DFT results

r2SCAN+rVV10 gives the band of the O-H stretch of hydrogen-bonded OH bonded to Si (the lower in wavenumber of 2 such; one mode per cell) at the reacting site after the step Hf-O-H* + SiCl4 → Hf-O-SiCl3* + HCl (earlier: HfCl4 binds at O-H and loses Cl as HCl, then H2O replaces the grafted group's Cl with OH, releasing HCl (three times)) on α-cristobalite SiO₂(101) slab bearing 4.9 single silanols (≡Si-OH) per square nanometer of surface (1.6 nm² cell) (remark: such values missed their lab check in r2SCAN+rVV10; the product may have lower forms; rough for a hydrogen-bonded group) an anharmonic wavenumber (Morse estimate) of 3193 cm-1. HSE06 on r2SCAN geometries predicts that a Ga atom (bonded to 5 O; 3.49 Å from the defect) at interstitial H (charge -1; as H on metal; nearest metals Ga at 1.6 Å, Zn at 3.0 Å, In at 3.0 Å, Zn at 3.1 Å and Ga at 3.2 Å) in InGaZnO₄ (amorphous, quench rate = 270 K/ps) (remark: such values missed their lab check; a learned potential made the glass; usually not the lowest form at this charge; includes a lasting rearrangement of the glass) has a quadrupole coupling C_Q of ⁷¹Ga of -10.6 MHz. hybrid DFT (HSE06) gives substitutional Pt (Pt_Si) in elemental silicon (net spin 1 μB at charge +1 and 0 μB at charge 0) (remark: the spin is unsure; the carrier changes its orbital on the way; from an extrapolated curve; such barriers missed their lab check, and real ones can be far lower) a classical capture barrier from the configuration-coordinate curves (hole capture at charge 0) of 0.07 eV. DFT (r2SCAN) predicts that the non-dissociated 60° dislocation in zinc monosulfide (space group No. 216) (Burgers vector 1/2⟨110⟩, line along ⟨110⟩, glide plane (111), core structure: glide set, with a 5/7 ring and a single period, dipole array with cores 19 Å apart) (remark: not checked against measurements) has a smallest bond angle (at the Zn core) of 91 degrees, a largest bond angle (at the Zn core) of 148 degrees, a lowest change in an atom's Voronoi volume from the bulk (at the Zn core) of -5.9 % and a highest change in an atom's Voronoi volume from the bulk (at the Zn core) of 18.8 %. ωB97X-D3(BJ) gives the reactant complex of the gas-phase oxidative addition RhCp(CO) + HCl → RhHCpCl(CO) (singlet) a Cl-H distance (bond that the reaction breaks) of 1.29 Å, a Cl-H Mayer bond order (bond that the reaction breaks) of 0.94, a Rh-Cl distance (bond that the reaction forms) of 2.41 Å, a Rh-Cl Mayer bond order (bond that the reaction forms) of 0.42, a Rh-H distance (bond that the reaction forms) of 2.99 Å and a Rh-H Mayer bond order (bond that the reaction forms) of 0.00. one-shot HSE06 on r2SCAN+rVV10 orbitals and geometries gives a free-standing (001) slab of tetragonal (P42/nmc) ZrO₂ with 6 cation layers (indexed on a 3.6 × 3.6 × 5.2 Å cell, at -1.5% biaxial strain, bare) (remark: not checked against measurements; the k-mesh can miss a band edge) an ionisation energy (mean of both faces) of 8.57 eV, an electron affinity (mean of both faces) of 3.28 eV and a theoretical band gap (counting any surface states) of 5.29 eV. r2SCAN-D4//PBE0-D3(BJ) predicts that the gas-phase reaction Si(NMe2)(OiPr)3 → Si(OiPr)3 + NMe2 (remark: not checked against measurements) has a bond dissociation enthalpy at 298 K of 394.2 kJ/mol. rev-vdW-DF2 gives the reaction Mo(C6H6)* → Mo(cyclo[CCHCHCHCHCH])* + H* on Si-terminated Mo3Si(110) a C-H distance in the transition state (breaking bond) of 1.77 Å, a magnitude of the transition state's imaginary frequency (rigid slab) of 844 cm-1, a net Bader charge on the adsorbate in the transition state of -0.13 e and a zero-point correction to the forward barrier of -0.19 eV.